First-principles data

crystal	case	method	remark	result
Si(111), with one H on each top Si atom	band of the antisymmetric Hf-N stretch of N bonded to two C and Hf (mixed with the rock of CH3 bonded to C; one mode per cell) at the reacting site after the step Si-H* + Hf(NEtMe)4 → Si-Hf(NEtMe)3* + HNEtMe, 1.2 nm² cell	PBEsol	the product may have lower forms	harmonic vibrational wavenumber ν̃ 569 cm⁻¹
α-cristobalite SiO2(101) with 4.9 single silanols per nm²	band of the O-H stretch of hydrogen-bonded OH bonded to Hf and Si (one mode per cell) at the reacting site after the step O-H* + HfI4 → O-HfI3* + HI, 1.6 nm² cell	r²SCAN+rVV10	such values missed their lab check in r2SCAN+rVV10; the product may have lower forms	harmonic vibrational wavenumber ν̃ 3491 cm⁻¹; harmonic wavenumber with deuterium substituted for hydrogen 2543 cm⁻¹